First-principles data

Calculations on Ni3Co2Th in Cmmm with r2SCAN yield a density of 10.45 g/cm³, an energy above competing phases of 18 meV/atom, a cohesive energy of 5.13 eV/atom and a states at Fermi level of 0.81 per eV per atom. Calculations on In6PtGe2O9 in Fm-3m with r2SCAN yield a density of 7.56 g/cm³, an energy above competing phases of -27 meV/atom and a cohesive energy of 4.59 eV/atom. With r2SCAN, we obtain for Ga2Fe6B in Fm-3m a density of 7.62 g/cm³, an energy above competing phases of 145 meV/atom, a cohesive energy of 4.45 eV/atom and a states at Fermi level of 0.81 per eV per atom. Calculations on A15 AuNb3 with r2SCAN yield a density of 11.12 g/cm³, an energy above competing phases of 5 meV/atom, a cohesive energy of 5.81 eV/atom and a states at Fermi level of 1.39 per eV per atom. With r2SCAN+rVV10, we obtain for CuZn3InS5 in C2221 a density of 4.45 g/cm³, an energy above competing phases of 4 meV/atom and a cohesive energy of 3.55 eV/atom. With r2SCAN, we obtain for B1 ScSe a density of 5.06 g/cm³, an energy above competing phases of 33 meV/atom, a cohesive energy of 5.08 eV/atom and a states at Fermi level of 0.60 per eV per atom. Calculations on ZrHf2Si2 in P4/mbm with r2SCAN yield a density of 9.21 g/cm³, an energy above competing phases of 23 meV/atom, a cohesive energy of 6.40 eV/atom and a states at Fermi level of 0.68 per eV per atom. Calculations on Be3N2 in Ia-3 with r2SCAN+rVV10 yield a density of 2.75 g/cm³, an energy above competing phases of -1242 meV/atom and a cohesive energy of 5.51 eV/atom. Experimentally, it has a density of 2.71 g/cm³ (α, cubic, theoretical). With r2SCAN, we obtain for Al2ZnTe4 in I-4 a density of 4.81 g/cm³, an energy above competing phases of -15 meV/atom and a cohesive energy of 3.11 eV/atom. Measurements on it find a density of 4.95 g/cm³ (defect chalcopyrite (uncertain)). Calculations on NiSrGe2 in Cmcm with r2SCAN yield a density of 6.14 g/cm³, an energy above competing phases of -9 meV/atom, a cohesive energy of 4.09 eV/atom and a states at Fermi level of 0.51 per eV per atom. With r2SCAN, we obtain for Ca3RhN3 in P63/m a density of 3.87 g/cm³, an energy above competing phases of 53 meV/atom, a cohesive energy of 4.47 eV/atom and a states at Fermi level of 0.53 per eV per atom. Calculations on Sc2PbTe4 in C2/m with r2SCAN yield a density of 5.80 g/cm³ and a cohesive energy of 4.00 eV/atom. With r2SCAN+U, we obtain for RuNiLaSrO6 in Pc a density of 6.58 g/cm³ and an energy above competing phases of -29 meV/atom. Calculations on Mo2Ca3O7 in Cc with r2SCAN+U+rVV10 yield a density of 4.66 g/cm³ and an energy above competing phases of 15 meV/atom. With r2SCAN+U, we obtain for V3NaO7 in C2 a density of 3.44 g/cm³ and an energy above competing phases of 9 meV/atom. Calculations on MnZn3S4 in P3m1 with r2SCAN yield a density of 3.93 g/cm³, an energy above competing phases of 10 meV/atom and a cohesive energy of 3.44 eV/atom.